Computed values

Pd3In (space group Pm-3m), Cu substituting for In, 25% Cu by HSE12s -> D(E) averaged from about 0.4 eV below to about 0.4 eV above EF 0.539 states/eV per atom
γ-trititanium pentaoxide (space group #15), Ru_Ti (site 2 of 2), sublattice concentration 1/12 by hybrid DFT (HSE06) (remark: doubtful: the cell isn't fully relaxed) -> D(E) averaged from about 0.4 eV below to about 0.4 eV above EF 0.005 states/eV per atom, total spin magnetic moment of the cell 6 μB, highest spin moment of any atom 0.719 μB
Ga4N3As (space group #6), Sb_As, sublattice concentration 1/4 by DFT-PBEsol -> D(E) averaged from about 0.4 eV below to about 0.4 eV above EF 0.086 states/eV per atom
Fe6CoPd3Ni2 (space group P4mm), Li substituting for Pd (site 2 of 3), 8.33% Li by DFT-PBEsol -> D(E) averaged from about 0.4 eV below to about 0.4 eV above EF 0.875 states/eV per atom, spin polarisation near the Fermi level -51.25 %, highest spin moment of any atom 2.857 μB